Formula & Space group & Case & Functional & Remark & Result \\
\hline
Pt5Al & P-62m & (10-10) surface, 8.3 Å film & DFT-PBEsol & - & specific surface energy 2.25 J/m2 \\
tetragonal Co$_6$Pd intermetallic & I4/mmm, no. 139 & (100) face, 6.3 Å slab & N12 & - & density of states N(E) averaged over approximately E$_F$ ± 0.2 eV 1.259 states/eV per atom; spin polarization near the Fermi level -75.09 %; largest on-site spin moment 1.806 μB \\
tetragonal nickel bismuth oxide (NiBi$_2$O$_6$) & P4$_2$/mnm, no. 136 & (001) face, 4.9 Å slab & DFT (r2SCAN) & - & specific surface energy 1.49 J/m2 \\
tetragonal As$_2$NbSi$_2$Ti & P4mm, no. 99 & neutral As vacancy (VAs) (next to 4 As, 4 Nb and 1 Ti), calculated in a cell of 24 atoms & PBEsol+SOC & - & density of states N(E) averaged over approximately E$_F$ ± 0.4 eV 0.407 states/eV per atom \\
rhombohedral LaSSeY & R3m, no. 160 & In-for-Y substitution (InY), substituted fraction x = 1/7 & r2SCAN+SOC & - & density of states N(E) averaged over approximately E$_F$ ± 0.4 eV 0.436 states/eV per atom \\
Ca8Pt16Al11GaSi4 & Imm2 & - & DFT (LDA) & - & density of states N(E) averaged over approximately E$_F$ ± 0.4 eV 0.482 states/eV per atom \\
trigonal C$_4$NbSi$_2$W & P3m1, no. 156 & N-for-C substitution (NC) (next to 1 Si and 3 W), substituted fraction x = 1/16 & DFT (r2SCAN) & - & density of states N(E) averaged over approximately E$_F$ ± 0.4 eV 0.304 states/eV per atom \\
trigonal Hf$_2$N (dihafnium nitride) & P$\bar{3}$m1, no. 164 & (11$\bar{2}$0) face, 14.4 Å slab & v2-sregTM & - & work function 3.26 eV \\
trigonal Sr$_3$RhIn$_3$Sn$_2$ intermetallic & P31m, no. 157 & neutral Sr vacancy (VSr), calculated in a cell of 27 atoms & hybrid DFT (HSE06) & doubtful: the average over energy may be far from the value at the Fermi level itself, and can even change the other way & density of states N(E) averaged over approximately E$_F$ ± 0.4 eV 0.470 states/eV per atom \\
Nb3Cr & Fm-3m & neutral Cr vacancy, 32-atom cell & LAK & - & density of states N(E) averaged over approximately E$_F$ ± 0.4 eV 1.173 states/eV per atom \\
tetragonal NbW$_8$ intermetallic & I4/mmm, no. 139 & (100) face, 14.3 Å slab & HSE12 & - & work function 4.35 eV \\
cubic Nb$_6$MnRh intermetallic & Pm$\bar{3}$, no. 200 & - & HSEsol & - & density of states N(E) averaged over approximately E$_F$ ± 0.4 eV 0.579 states/eV per atom \\
NbNi & P4/mmm & (110) surface, 5.7 Å film & HISS+SOC & - & calculated electronic band gap 0.00 eV \\
rhombohedral Pd$_2$AgCuIn intermetallic & R3m, no. 160 & - & r2SCAN+rVV10 & - & density of states N(E) averaged over approximately E$_F$ ± 0.2 eV 0.404 states/eV per atom \\
tetragonal Cl$_5$Fr$_2$MoO & I4mm, no. 107 & - & DFT (r2SCAN) & - & m$_e$* 2.25 m0 \\
tetragonal AgCu$_3$ intermetallic & P4/nmm, no. 129 & - & MACE-MPA-0 (machine-learned potential) & - & formation energy from the elements 0.05 eV/atom \\